First-principles data

At the r2SCAN+U+rVV10 level, Fe₃S₂Cl₅ (Imm2) shows an E_f of -0.73 eV/atom.
According to r²SCAN, Zr₁₈Ti₅Mo₃Co₂ (P6̄m2) has an E_f of -0.03 eV/atom.
At the r²SCAN level, WOs₃ (P6₃/mmc) shows an E_f of -0.05 eV/atom.
At the r²SCAN level, Sc₂Ti₇Mo₃N₁₅ (Cmc2₁) (non-spin-polarized) shows an E_f of -1.50 eV/atom.
At the r2SCAN+U level, Ni2InAlO5 (C2/m) shows an E_f of -1.99 eV/atom.
When LiBH4 (Pnma) is measured, the formation enthalpy is -190.8 kJ/mol (298 K). According to r2SCANh, LiBH₄ (lithium tetrahydroborate) (Pnma) has an E_f of -0.38 eV/atom.
According to r2SCAN+rVV10, Ni₃CoV₄Te₈ (Pm) has an E_f of -0.38 eV/atom.
According to r2SCAN+rVV10, MgGeBi₂ (P3̄m1) has an E_f of -0.07 eV/atom.